We ran r2SCAN+rVV10 on rhombohedral Mg₂PBr (space group #166) and found that its ΔHf is -1.1 eV per atom.
We ran r²SCAN on hexagonal Sr₂Au₃Hg (space group #187) and found that its ΔHf is -0.7 eV per atom.
When orthorhombic InTiO(PO₄) (space group #33) is calculated with r2SCAN+rVV10, the ΔHf is -2.5 eV per atom.
When Hg2Si2O5 (space group C2) is calculated with HSE06, the ΔHf is -2.0 eV per atom.